Relaxed structures from a DFT study of these cases:
- an N vacancy with added H and F near the interface of Al2O3 on GaN(0001)
- an N vacancy near the interface of Al2O3 on GaN(0001)

They can include metastable forms and reference structures, such as a clean host or a free molecule. Learned potentials proposed many of the starting structures, and made any amorphous part.

A periodic cell (Al52FGa75H5N74O79, net moment 1 μB), relaxed in r2SCAN:
286
Lattice="11.4785 0 0 -0.4415 11.47 0 -0.3313 -0.3754 23.6772" pbc="T T T"
N 7.86 5.492 0.04
N 0.793 10.084 0.037
N 8.739 2.456 0.113
N 2.525 4.001 0.064
N 10.952 4.779 0.124
N 6.538 0.172 0.229
N 0.334 1.685 0.188
N 4.749 6.261 0.177
N 6.963 8.552 0.152
N 3.906 9.362 0.19
N 1.683 7.058 0.25
N 10.04 7.831 0.296
N 9.153 10.892 0.28
Ga 5.155 1.48 0.668
Ga 2.156 2.193 0.693
Ga 7.351 3.734 0.674
Ga 4.308 4.46 0.742
Ga 2.543 10.625 0.737
Ga 8.297 0.731 0.849
Ga 10.473 3.005 0.77
Ga 1.226 5.236 0.791
Ga 9.575 6 0.8
Ga 6.558 6.748 0.77
Ga 3.48 7.57 0.815
Ga 0.34 8.353 0.829
Ga 5.67 9.828 0.821
Ga 10.964 11.335 0.793
Ga 8.682 9.087 0.882
N 5.178 1.439 2.661
N 2.105 2.199 2.667
N 10.496 2.968 2.722
N 7.389 3.725 2.674
N 4.301 4.481 2.704
N 1.224 5.258 2.736
N 6.532 6.785 2.727
N 2.533 10.623 2.7
N 10.948 11.373 2.736
N 8.283 0.691 2.776
N 9.608 6.01 2.75
N 3.436 7.561 2.753
N 0.348 8.327 2.764
N 8.718 9.091 2.805
N 5.649 9.856 2.756
Ga 3.425 0.935 3.338
Ga 5.633 3.211 3.33
Ga 4.765 6.263 3.338
Ga 6.503 0.185 3.364
Ga 0.349 1.693 3.357
Ga 8.719 2.482 3.37
Ga 2.544 3.971 3.353
Ga 10.938 4.745 3.379
Ga 7.836 5.493 3.358
Ga 1.668 7.04 3.38
Ga 10.05 7.799 3.381
Ga 6.951 8.567 3.401
Ga 3.867 9.363 3.351
Ga 0.79 10.11 3.392
Ga 9.174 10.883 3.396
N 6.51 0.182 5.314
N 3.411 0.931 5.301
N 0.337 1.684 5.318
N 8.728 2.466 5.328
N 5.631 3.219 5.293
N 2.532 3.975 5.315
N 10.935 4.741 5.335
N 7.841 5.506 5.311
N 4.767 6.272 5.287
N 1.662 7.038 5.331
N 10.047 7.8 5.332
N 6.955 8.584 5.344
N 3.864 9.369 5.297
N 0.773 10.1 5.335
N 9.174 10.876 5.344
Ga 5.174 1.443 5.945
Ga 4.306 4.495 5.924
Ga 6.527 6.789 5.945
Ga 3.454 7.569 5.885
Ga 11.38 -0.095 5.992
Ga 8.279 0.676 5.963
Ga 2.092 2.194 5.974
Ga 10.497 2.955 5.974
Ga 7.392 3.731 5.956
Ga 1.217 5.252 5.966
Ga 9.601 6.015 5.96
Ga 0.329 8.316 5.962
Ga 8.733 9.087 5.971
Ga 5.627 9.871 5.953
Ga 2.532 10.62 5.965
N 3.48 7.584 7.808
N -0.09 -0.119 7.95
N 8.277 0.661 7.916
N 5.151 1.448 7.892
N 2.077 2.194 7.939
N 10.501 2.942 7.934
N 7.387 3.73 7.91
N 4.293 4.512 7.874
N 1.204 5.261 7.95
N 9.591 6.006 7.909
N 6.541 6.81 7.891
N 0.327 8.293 7.917
N 8.749 9.085 7.921
N 5.623 9.889 7.903
N 2.51 10.609 7.918
Ga 1.725 7.069 8.425
Ga 8.717 2.444 8.54
Ga 5.604 3.229 8.514
Ga 2.548 3.979 8.545
Ga 4.769 6.302 8.475
Ga 6.961 8.617 8.518
Ga 3.857 9.356 8.518
Ga 6.492 0.21 8.556
Ga 3.403 0.912 8.571
Ga 0.322 1.65 8.617
Ga 10.888 4.74 8.571
Ga 7.829 5.519 8.562
Ga 10.041 7.773 8.578
Ga 0.77 10.051 8.619
Ga 9.175 10.869 8.586
H 2.069 7.287 9.987
N 5.57 3.253 10.449
N 4.793 6.317 10.405
N 6.444 0.279 10.505
N 3.364 0.891 10.527
N 8.691 2.434 10.476
N 2.542 3.987 10.509
N 10.797 4.693 10.54
N 7.783 5.511 10.526
N 9.953 7.734 10.522
N 6.938 8.68 10.453
N 3.834 9.39 10.469
N 9.185 10.88 10.537
N 0.302 1.597 10.608
N 0.766 9.928 10.587
Ga 7.348 3.703 11.046
Ga 2.08 2.175 11.144
Ga 4.328 4.574 11.094
Ga 1.106 5.116 11.112
Ga 6.529 6.871 11.097
Ga 3.651 7.635 11.143
Ga 8.715 9.116 11.117
Ga 5.611 9.962 11.076
Ga 8.241 0.664 11.193
Ga 5.081 1.527 11.188
Ga 10.42 2.87 11.157
Ga 2.489 10.575 11.221
Ga 9.498 5.991 11.288
Ga 0.201 8.138 11.311
Ga -0.534 11.223 11.315
F 2.365 6.405 11.989
H 8.262 0.599 12.725
O 7.282 3.346 12.868
O 0.872 4.775 12.901
O 4.782 4.841 12.923
O 6.675 7.413 12.852
O 4.104 7.697 12.921
O 9.108 8.973 12.932
O 5.392 10.116 12.894
O 4.646 2.027 12.976
O 1.833 2.256 12.988
O 10.351 2.847 13.102
O -0.231 10.684 13.107
O 2.565 10.779 13.09
O 9.078 6.118 13.155
O 0.189 7.794 13.215
Al 8.215 7.671 13.702
Al 0.523 3.283 13.775
Al 5.602 3.357 13.768
Al 5.431 8.506 13.833
Al 8.68 2.894 13.926
Al 4.076 6.199 13.868
Al 0.851 6.261 13.875
Al 4.152 10.937 13.982
Al 10.594 9.19 14.116
Al 1.146 11.091 14.329
Al 3.004 2.31 14.364
O 2.46 6.198 14.686
O 8.662 1.319 14.782
Al 9.403 5.741 14.943
O 7.005 8.642 14.876
O 5.561 0.547 14.998
O 4.173 3.553 14.997
O -0.269 5.357 14.956
O 4.364 9.487 15.008
O 5.097 6.864 15.117
O 9.602 7.654 15.128
O 3.122 0.666 15.168
O 0.455 0.766 15.19
O 6.711 2.997 15.213
O 8.993 4.039 15.183
O 0.7 9.567 15.246
O 9.459 10.276 15.248
O 1.475 3.06 15.284
Al 10.182 0.532 15.387
Al 7.048 1.19 15.613
O 7.565 5.969 15.707
Al 7.981 9.667 15.968
Al 6.511 7.334 16.155
Al 7.474 4.248 16.296
Al 2.514 6.545 16.426
Al 4.529 0.866 16.509
Al 0.707 2.042 16.626
O 7.238 11.099 16.58
Al 4.321 3.966 16.712
Al -0.074 5.237 16.711
Al 4.137 9.208 16.683
O 10.377 1.587 16.795
O 2.698 8.244 16.799
O 0.812 6.751 16.874
Al 0.962 8.877 16.872
O 9.769 5.873 17.032
Al 9.573 7.641 17.053
O 7.949 8.314 17.127
O 6.172 1.478 17.222
O 3.816 2.368 17.289
O 5.909 4.518 17.359
O 3.192 5.223 17.382
O 5.365 8.088 17.385
O 0.2 3.69 17.491
O 10.728 8.91 17.451
O 4.021 10.792 17.49
O 8.515 3.85 17.779
Al 9.519 2.461 18.023
Al 7.134 0.372 18.095
O 1.535 1.402 18.124
O 1.546 9.788 18.448
O 8.51 1.176 18.745
Al 9.064 5.383 18.728
Al 3.304 2.309 18.979
O 9.676 7.245 19.074
Al 5.077 7.68 19.08
Al 10.277 9.317 19.131
Al 1.552 -0.057 19.161
Al 5.889 4.63 19.184
O 5.921 10.805 19.284
O -0.618 11.037 19.29
Al 0.336 3.497 19.359
O 2.168 3.679 19.391
Al 2.922 5.335 19.371
O 4.643 6.007 19.4
O 3.755 8.817 19.449
O 8.695 10.141 19.389
Al 4.11 10.655 19.386
O 10.573 2.233 19.453
O 10.715 4.979 19.459
O 1.657 6.642 19.466
O 3.397 0.587 19.605
Al 9.886 0.52 19.681
O 4.827 3.255 19.674
O 7.524 5.208 19.712
Al 1.946 8.447 19.662
Al -0.206 6.685 19.859
Al 7.126 9.683 19.874
O 6.504 8.093 19.954
O 0.115 8.514 20.107
O 1.585 -0.302 21.126
O 6.738 2.078 21.344
O 0.532 3.62 21.304
O 3.043 5.152 21.307
O 3.986 10.622 21.342
O 9.344 0.647 21.412
O 3.408 2.279 21.547
Al 5.243 2.933 21.549
O 5.799 4.768 21.541
O 2.044 8.635 21.484
O 8.961 3.857 21.578
O 10.785 6.317 21.586
O 7.242 9.761 21.646
Al 3.158 0.451 21.672
Al 7.595 5.129 21.654
O 8.017 6.915 21.736
O 4.832 7.635 21.748
Al 2.237 3.643 21.841
O 10.022 9.264 21.753
Al 0.478 9.584 21.767
Al 8.35 2.136 21.905
Al 10.609 4.513 21.918
Al 6.632 8.069 21.893
Al 4.477 5.892 21.996
Al 3.668 8.998 22.012
Al 9.621 7.529 22.148
Al 8.767 10.486 22.137
H -0.022 1.291 22.844
H 6.242 -0.232 22.885
H 1.351 6.712 22.907
N 3.088 0.509 23.647
N 5.26 2.859 23.647

A periodic cell (Al52FGa75H5N74O79, charge -1), relaxed in r2SCAN:
286
Lattice="11.4785 0 0 -0.4415 11.47 0 -0.3313 -0.3754 23.6772" pbc="T T T"
N 7.846 5.491 0.037
N 0.789 10.08 0.041
N 8.726 2.449 0.11
N 2.518 4.002 0.057
N 10.939 4.778 0.115
N 6.524 0.163 0.23
N 0.324 1.678 0.181
N 4.736 6.26 0.171
N 1.671 7.056 0.25
N 6.95 8.55 0.154
N 3.893 9.357 0.185
N 10.028 7.829 0.306
N 9.14 10.887 0.285
Ga 5.143 1.478 0.666
Ga 2.147 2.192 0.685
Ga 7.34 3.732 0.672
Ga 4.298 4.461 0.743
Ga 2.535 10.618 0.747
Ga 8.284 0.724 0.85
Ga 10.463 3.001 0.76
Ga 1.214 5.232 0.786
Ga 9.561 5.996 0.8
Ga 6.541 6.744 0.774
Ga 3.467 7.566 0.818
Ga 0.33 8.35 0.836
Ga 5.652 9.819 0.83
Ga 10.957 11.327 0.795
Ga 8.668 9.081 0.891
N 5.165 1.434 2.657
N 2.094 2.189 2.657
N 10.482 2.955 2.708
N 7.374 3.72 2.667
N 4.29 4.485 2.704
N 1.208 5.251 2.73
N 9.586 6.005 2.749
N 6.505 6.778 2.731
N 2.523 10.606 2.712
N 10.94 11.357 2.736
N 8.267 0.68 2.774
N 3.415 7.552 2.752
N 0.335 8.318 2.767
N 8.703 9.081 2.812
N 5.625 9.843 2.766
Ga 3.412 0.923 3.337
Ga 0.336 1.682 3.349
Ga 5.617 3.209 3.329
Ga 2.533 3.963 3.347
Ga 6.486 0.175 3.365
Ga 8.704 2.476 3.363
Ga 10.918 4.734 3.368
Ga 7.812 5.489 3.359
Ga 4.736 6.266 3.367
Ga 1.653 7.031 3.392
Ga 10.041 7.791 3.393
Ga 6.934 8.555 3.407
Ga 3.846 9.339 3.385
Ga 0.778 10.094 3.412
Ga 9.164 10.875 3.395
N 6.493 0.169 5.311
N 3.401 0.913 5.294
N 0.323 1.665 5.302
N 8.707 2.458 5.314
N 5.614 3.219 5.286
N 2.524 3.96 5.296
N 10.901 4.723 5.31
N 7.804 5.503 5.307
N 4.72 6.287 5.321
N 1.633 7.019 5.333
N 10.041 7.789 5.342
N 6.938 8.569 5.345
N 3.835 9.327 5.337
N 9.168 10.866 5.337
N 0.762 10.073 5.356
Ga 8.271 0.666 5.95
Ga 5.16 1.443 5.938
Ga 4.287 4.496 5.937
Ga 9.572 5.998 5.946
Ga 2.078 2.183 5.958
Ga 10.482 2.935 5.961
Ga 7.374 3.724 5.957
Ga 1.19 5.228 5.95
Ga 6.491 6.782 5.969
Ga 3.378 7.542 6.002
Ga 0.327 8.284 6.019
Ga 8.717 9.078 5.962
Ga 5.605 9.853 5.956
Ga 2.521 10.608 5.986
Ga 10.934 11.358 6.001
N 8.287 0.65 7.893
N 5.151 1.459 7.878
N 2.068 2.171 7.907
N 10.483 2.902 7.91
N 7.376 3.725 7.906
N 4.283 4.526 7.878
N 1.155 5.179 7.872
N 9.549 5.989 7.885
N 6.492 6.808 7.914
N 8.728 9.081 7.904
N 5.604 9.874 7.893
N 2.51 10.608 7.932
N 3.331 7.549 7.961
N 0.316 8.254 7.983
N -0.523 11.33 7.956
Ga 6.499 0.21 8.509
Ga 8.707 2.435 8.535
Ga 5.589 3.246 8.525
Ga 2.532 3.959 8.516
Ga 10.853 4.705 8.531
Ga 10.005 7.755 8.53
Ga 6.947 8.614 8.514
Ga 3.401 0.926 8.554
Ga 0.327 1.639 8.618
Ga 7.795 5.514 8.574
Ga 4.709 6.322 8.553
Ga 3.839 9.339 8.557
Ga 0.78 10.025 8.646
Ga 9.181 10.858 8.579
Ga 1.574 6.912 8.727
N 6.526 0.333 10.435
N 2.554 3.997 10.447
N 6.972 8.704 10.444
N 3.404 1.005 10.504
N 8.721 2.462 10.465
N 5.579 3.308 10.454
N 10.798 4.709 10.477
N 7.758 5.532 10.544
N 4.735 6.43 10.474
N 9.865 7.69 10.478
N 3.928 9.488 10.476
N 9.229 10.876 10.529
N 0.33 1.618 10.618
N 0.849 10.021 10.613
H 10.79 7.971 10.789
Ga 1.178 5.339 10.863
Ga 5.679 10.032 11.001
Ga 5.162 1.552 11.121
Ga 10.462 2.922 11.124
Ga 7.354 3.712 11.069
Ga 4.31 4.645 11.142
Ga 6.497 6.909 11.108
Ga 8.724 9.135 11.134
Ga 8.298 0.695 11.173
Ga 2.091 2.271 11.153
Ga 2.601 10.724 11.169
Ga 9.503 5.937 11.286
Ga 3.561 7.762 11.349
Ga -0.493 11.243 11.313
Ga 1.287 8.434 11.765
F 2.975 5.79 12.299
H 8.354 0.583 12.703
O 0.727 5.04 12.694
O 6.718 7.509 12.846
O 5.461 10.293 12.826
O 7.349 3.241 12.869
O 4.891 1.72 12.968
O 1.87 2.525 13.003
O 5.042 4.747 12.958
O 9.109 8.98 12.952
O 10.386 2.932 13.08
O 4.255 7.691 13.084
O -0.215 10.715 13.127
O 2.576 10.859 13.068
O 9.09 6.095 13.162
O 0.204 7.857 13.218
Al 0.481 3.592 13.736
Al 8.246 7.645 13.713
Al 5.5 8.753 13.73
Al 5.649 3.22 13.755
Al 4.065 6.069 13.804
Al 8.751 2.874 13.904
Al 0.822 6.325 13.887
Al 4.208 11.233 13.869
Al 10.588 9.233 14.102
Al 1.175 11.098 14.358
Al 2.803 2.397 14.523
O 2.417 6.161 14.624
O 8.689 1.321 14.801
O -0.237 5.247 14.898
O 6.912 8.574 14.941
O 4.419 9.631 14.932
O 4.134 3.496 14.955
Al 9.416 5.711 14.959
O 5.599 0.585 15.105
O 9.603 7.619 15.118
O 3.114 0.736 15.163
O 8.973 4.025 15.182
O 0.713 9.558 15.231
O 0.474 0.741 15.26
O 6.685 2.994 15.257
O 1.34 3.134 15.307
O 9.426 10.253 15.267
Al 10.191 0.51 15.419
O 4.772 6.464 15.462
Al 7.092 1.22 15.676
O 7.534 5.965 15.705
Al 7.94 9.63 16.009
Al 6.345 7.213 16.131
Al 7.469 4.242 16.298
Al 2.807 6.583 16.292
Al 4.562 0.927 16.543
Al 4.176 9.317 16.601
O 7.254 11.101 16.618
Al 0.66 2.059 16.655
Al 4.354 4.034 16.656
Al 0.056 5.256 16.674
O 0.953 6.776 16.731
O 2.781 8.296 16.726
O 10.357 1.592 16.821
Al 1.011 8.767 16.814
O 9.859 5.857 16.986
Al 9.575 7.618 17.047
O 7.98 8.315 17.172
O 6.215 1.515 17.296
O 3.84 2.428 17.278
O 5.93 4.529 17.381
O 3.168 5.204 17.393
O 5.367 8.155 17.356
O 10.776 8.848 17.429
O 0.207 3.718 17.529
O 4.035 10.842 17.501
O 8.532 3.865 17.778
Al 7.148 0.371 18.137
O 1.561 1.417 18.108
Al 9.514 2.469 18.056
O 1.554 9.765 18.432
Al 9.081 5.38 18.723
O 8.522 1.178 18.787
Al 3.306 2.328 18.961
O 9.674 7.197 19.049
Al 5.067 7.703 19.047
Al 1.582 -0.063 19.123
Al 10.321 9.345 19.072
Al 5.883 4.639 19.198
O -0.597 11.059 19.232
Al 2.909 5.345 19.321
O 5.938 10.776 19.298
Al 0.338 3.507 19.384
O 2.167 3.678 19.417
O 4.635 6.027 19.376
O 1.624 6.645 19.439
O 8.732 10.131 19.401
Al 4.117 10.657 19.392
O 10.589 2.23 19.467
O 10.696 4.961 19.519
O 3.751 8.823 19.463
O 3.401 0.596 19.599
Al 9.91 0.518 19.694
O 4.824 3.26 19.685
O 7.531 5.201 19.715
Al 1.934 8.448 19.653
Al -0.224 6.686 19.869
O 6.497 8.073 19.943
Al 7.158 9.645 19.853
O 0.092 8.522 20.102
O 1.579 -0.308 21.112
O 6.731 2.07 21.345
O 0.53 3.617 21.318
O 3.033 5.169 21.293
O 3.976 10.626 21.343
O 9.354 0.642 21.421
Al 5.236 2.93 21.547
O 5.792 4.776 21.53
O 2.031 8.627 21.478
O 3.405 2.277 21.556
O 8.95 3.85 21.583
Al 7.59 5.129 21.648
O 10.785 6.333 21.601
O 7.253 9.743 21.631
Al 3.146 0.452 21.67
O 8.015 6.916 21.738
Al 2.24 3.652 21.827
O 4.827 7.638 21.751
O 10.028 9.266 21.78
Al 0.47 9.581 21.769
Al 8.343 2.13 21.905
Al 10.599 4.519 21.902
Al 6.624 8.064 21.892
Al 4.465 5.897 21.989
Al 3.657 8.996 22.004
Al 8.764 10.479 22.142
Al 9.615 7.535 22.161
H -0.032 1.281 22.838
H 6.226 -0.245 22.886
H 1.338 6.712 22.907
N 3.076 0.501 23.647
N 5.25 2.858 23.644

A periodic cell (Al52FGa75H5N74O79, charge -1), relaxed in r2SCAN:
286
Lattice="11.4785 0 0 -0.4415 11.47 0 -0.3313 -0.3754 23.6772" pbc="T T T"
N 7.859 5.489 0.039
N 0.792 10.082 0.036
N 8.739 2.454 0.112
N 2.525 4.003 0.056
N 10.95 4.778 0.116
N 6.962 8.551 0.149
N 6.537 0.171 0.225
N 0.333 1.683 0.185
N 4.746 6.26 0.174
N 1.682 7.059 0.249
N 3.904 9.362 0.184
N 10.037 7.829 0.302
N 9.149 10.89 0.279
Ga 5.152 1.478 0.665
Ga 2.155 2.196 0.688
Ga 7.35 3.732 0.673
Ga 4.306 4.459 0.739
Ga 2.541 10.624 0.734
Ga 8.297 0.729 0.849
Ga 10.475 3.005 0.767
Ga 1.223 5.235 0.786
Ga 9.575 5.996 0.8
Ga 6.557 6.746 0.766
Ga 3.479 7.571 0.813
Ga 0.338 8.352 0.829
Ga 5.669 9.826 0.816
Ga 10.963 11.332 0.791
Ga 8.68 9.084 0.885
N 5.18 1.437 2.657
N 2.108 2.2 2.663
N 10.501 2.966 2.718
N 7.392 3.722 2.67
N 4.303 4.479 2.699
N 1.227 5.257 2.731
N 6.537 6.782 2.722
N 3.439 7.56 2.749
N 5.653 9.854 2.75
N 2.534 10.622 2.696
N 10.953 11.369 2.733
N 8.287 0.688 2.775
N 9.613 6.007 2.75
N 0.353 8.325 2.764
N 8.723 9.088 2.806
Ga 3.426 0.933 3.338
Ga 5.636 3.21 3.329
Ga 4.77 6.26 3.335
Ga 3.871 9.364 3.348
Ga 6.506 0.183 3.363
Ga 0.353 1.69 3.358
Ga 8.724 2.482 3.369
Ga 2.546 3.971 3.355
Ga 10.943 4.742 3.383
Ga 7.841 5.49 3.358
Ga 1.672 7.037 3.382
Ga 10.057 7.796 3.387
Ga 6.956 8.564 3.399
Ga 0.794 10.106 3.398
Ga 9.18 10.88 3.397
N 6.518 0.182 5.31
N 3.414 0.929 5.297
N 0.345 1.678 5.315
N 8.736 2.466 5.321
N 5.636 3.219 5.288
N 2.537 3.976 5.313
N 10.945 4.737 5.335
N 7.85 5.501 5.306
N 4.778 6.269 5.278
N 1.674 7.036 5.329
N 10.062 7.794 5.336
N 6.967 8.58 5.337
N 3.873 9.372 5.288
N 0.782 10.091 5.341
N 9.188 10.871 5.341
Ga 5.176 1.444 5.942
Ga 4.309 4.495 5.93
Ga 6.539 6.785 5.945
Ga 3.47 7.569 5.878
Ga 5.637 9.867 5.949
Ga 8.293 0.674 5.955
Ga 2.097 2.196 5.981
Ga 10.507 2.95 5.979
Ga 7.398 3.727 5.959
Ga 1.225 5.255 5.98
Ga 9.609 6.008 5.967
Ga 0.344 8.306 5.983
Ga 8.746 9.081 5.975
Ga 2.54 10.619 5.973
Ga 10.951 11.37 6.003
N 3.513 7.59 7.788
N 8.303 0.657 7.899
N 5.153 1.449 7.883
N 2.081 2.199 7.937
N 10.512 2.93 7.93
N 7.391 3.722 7.909
N 4.294 4.517 7.874
N 9.597 5.995 7.907
N 6.562 6.807 7.884
N 0.351 8.272 7.945
N 8.768 9.076 7.918
N 5.641 9.885 7.891
N 2.52 10.608 7.921
N 1.211 5.274 7.957
N -0.511 11.34 7.957
Ga 1.771 7.067 8.45
Ga 6.513 0.215 8.52
Ga 8.727 2.439 8.545
Ga 5.601 3.231 8.521
Ga 4.792 6.303 8.482
Ga 6.979 8.612 8.519
Ga 3.874 9.36 8.523
Ga 3.401 0.918 8.581
Ga 0.334 1.642 8.635
Ga 2.543 3.987 8.573
Ga 10.889 4.727 8.591
Ga 7.836 5.508 8.57
Ga 10.049 7.755 8.6
Ga 0.786 10.034 8.65
Ga 9.192 10.86 8.589
H 2.387 7.339 9.964
N 6.482 0.295 10.446
N 4.849 6.319 10.402
N 3.346 0.915 10.531
N 8.687 2.419 10.474
N 5.549 3.255 10.451
N 2.486 4.051 10.51
N 10.753 4.647 10.528
N 7.769 5.491 10.532
N 9.932 7.707 10.534
N 6.953 8.685 10.453
N 3.871 9.425 10.472
N 9.203 10.863 10.534
N 0.313 1.573 10.624
N 0.783 9.852 10.604
Ga 5.637 10 11.021
Ga 5.103 1.502 11.144
Ga 7.332 3.682 11.056
Ga 4.29 4.594 11.103
Ga 1.033 5.375 11.072
Ga 6.551 6.874 11.102
Ga 3.695 7.642 11.133
Ga 8.74 9.098 11.123
Ga 8.262 0.654 11.183
Ga 2.069 2.242 11.161
Ga 10.426 2.86 11.15
Ga 2.482 10.578 11.22
Ga 9.485 5.95 11.278
Ga 0.269 7.895 11.266
Ga -0.505 11.173 11.311
F 2.777 6.147 12.13
H 8.282 0.577 12.715
O 0.787 4.874 12.85
O 5.422 10.286 12.838
O 7.285 3.302 12.873
O 4.826 4.776 12.936
O 6.654 7.453 12.863
O 4.164 7.784 12.947
O 4.807 1.786 12.973
O 1.836 2.374 13.019
O 9.059 8.976 12.959
O 10.339 2.864 13.107
O -0.263 10.707 13.13
O 2.539 10.823 13.086
O 9.046 6.093 13.161
O 0.132 7.81 13.236
Al 8.2 7.644 13.716
Al 5.451 8.726 13.723
Al 5.582 3.262 13.755
Al 0.471 3.415 13.766
Al 3.994 6.191 13.76
Al 8.683 2.879 13.921
Al 0.775 6.293 13.9
Al 4.148 11.166 13.911
Al 10.576 9.195 14.09
Al 1.131 11.063 14.343
Al 2.829 2.34 14.506
O 2.394 6.192 14.613
O 8.655 1.316 14.8
Al 9.381 5.716 14.949
O 6.895 8.591 14.919
O 4.381 9.592 14.939
O 4.126 3.468 14.98
O -0.298 5.298 14.959
O 5.572 0.567 15.089
O 9.547 7.617 15.131
O 3.112 0.688 15.179
O 6.67 2.996 15.237
O 8.949 4.028 15.192
O 0.679 9.541 15.24
O 0.453 0.729 15.254
O 1.361 3.088 15.319
O 4.787 6.584 15.348
O 9.409 10.248 15.266
Al 10.168 0.504 15.407
Al 7.059 1.213 15.662
O 7.505 5.964 15.709
Al 7.919 9.639 15.994
Al 6.334 7.237 16.11
Al 7.446 4.241 16.303
Al 2.733 6.582 16.3
Al 4.54 0.905 16.543
Al 4.151 9.289 16.613
O 7.225 11.1 16.61
Al 0.647 2.039 16.662
Al 4.323 3.995 16.675
Al -0.007 5.27 16.709
O 2.747 8.288 16.742
O 10.338 1.589 16.811
O 0.925 6.767 16.776
Al 0.979 8.776 16.831
O 9.808 5.881 17.047
Al 9.537 7.639 17.031
O 7.941 8.327 17.168
O 6.189 1.512 17.283
O 3.812 2.399 17.298
O 5.901 4.52 17.372
O 3.173 5.213 17.377
O 5.346 8.135 17.359
O 10.748 8.844 17.447
O 0.182 3.714 17.525
O 4.024 10.823 17.502
O 8.507 3.865 17.787
Al 9.498 2.47 18.049
Al 7.13 0.373 18.127
O 1.526 1.409 18.129
O 1.545 9.765 18.439
Al 9.064 5.394 18.738
O 8.506 1.176 18.777
Al 3.302 2.321 18.986
Al 1.556 -0.073 19.136
O 9.66 7.232 19.113
Al 5.062 7.694 19.051
Al 10.283 9.305 19.104
Al 5.877 4.635 19.19
Al 2.904 5.346 19.324
O 5.921 10.785 19.297
O -0.616 11.031 19.256
Al 0.327 3.499 19.376
O 2.162 3.682 19.407
O 4.63 6.019 19.381
O 8.707 10.135 19.402
Al 4.106 10.652 19.389
O 10.571 2.227 19.463
O 10.692 4.969 19.519
O 1.626 6.643 19.451
O 3.747 8.817 19.468
O 3.392 0.589 19.603
Al 9.894 0.509 19.684
O 4.826 3.255 19.687
O 7.516 5.206 19.72
Al 1.933 8.447 19.657
Al -0.222 6.688 19.881
O 6.491 8.075 19.945
Al 7.136 9.655 19.856
O 0.103 8.52 20.117
O 1.576 -0.307 21.119
O 0.529 3.61 21.314
O 3.033 5.165 21.297
O 3.977 10.626 21.343
O 9.349 0.642 21.417
O 6.736 2.073 21.35
O 3.403 2.279 21.546
Al 5.241 2.932 21.549
O 5.791 4.771 21.541
O 2.036 8.627 21.484
O 8.953 3.853 21.582
O 10.794 6.327 21.612
O 7.242 9.747 21.634
Al 3.147 0.451 21.665
Al 7.588 5.126 21.651
O 8.014 6.911 21.739
Al 2.238 3.651 21.827
O 4.829 7.634 21.754
O 10.02 9.263 21.771
Al 0.47 9.579 21.764
Al 8.35 2.131 21.904
Al 10.603 4.516 21.902
Al 6.626 8.062 21.888
Al 4.466 5.895 21.991
Al 3.662 8.996 22.002
Al 8.76 10.479 22.134
Al 9.615 7.53 22.154
H -0.023 1.29 22.841
H 6.241 -0.231 22.88
H 1.348 6.713 22.907
N 3.084 0.508 23.643
N 5.258 2.858 23.644
